DFT results

Q: What does HSE06 hybrid DFT give for the Hf-Zr compound HfZr2 [P-6m2, no. 187]?
A: The calculated band-gap energy is 0.00 eV.
Experimentally, HfZr2 (phase not stated) has a band gap of 0 eV (a metal, no gap).